According to DFT (r2SCAN), KNaSbH [P3m1] has a volume of 29.3 Å³/atom.
According to SevenNet-l3i5 (machine-learned potential), InGa2Al2N5 [R3m] has a volume of 12.1 Å³/atom.